DFT results

ordered Sn0.5Ge6.5C (space group No. 8) by rev-vdW-DF2 -> density of states within about 0.4 eV of the Fermi level 0.117 states/eV per atom
BaLa3(110) surface (space group No. 123), 7.9 Å film by vdW-DF-cx (remark: doubtful: it includes the strain energy of another functional's geometry) -> surface energy 0.89 J/m²